- trigonal Cd4 S3 Te3 Zn2 (P3m1): Stillinger-Weber (force field) lowest optical phonon at the zone centre (negative if imaginary) 33.51 cm⁻¹
- tetragonal Cu1 P1 S3 (P4₂/mnm): HLE16 (remark: doubtful) electron effective mass 3.99 electron masses
- rhombohedral As1 Bi1 Mg2 O6 (R3): DFT-PBEsol elastic constant C13 86.79 GPa, elastic constant C33 204.5 GPa, elastic constant C44 65.61 GPa, Poisson's ratio (Hill average) 0.294, longitudinal speed of sound in a polycrystal 6.065 km/s, transverse speed of sound in a polycrystal 3.273 km/s
- Ba2IrC6 (Fm-3m): DFT (r2SCAN) volume 13.7 Å³ per atom
- monoclinic C2 Li1 S2 (C2/m): hybrid DFT (HSE06) computed smallest direct gap 2.095 eV, hole mass (harmonic mean over directions) 0.838 m_e
- tetragonal Fe1 Si2 Ti2 (P4/mbm), (100) biaxial strain, ε = +1.5%: PBEsol+SOC magnetic moment 0.15 μB per atom
- monoclinic ordered Ga₀.₆Al₀.₄As₀.₈Sb₀.₂ (Cm): PET-OMat-S (machine-learned potential) bulk modulus 58 GPa
- CoB (I41/amd), -1% biaxial strain in the (001) plane: DFT-PBEsol energy relative to the unstrained cell 2.353 meV/atom, mean in-plane stress, positive in tension -5.217 GPa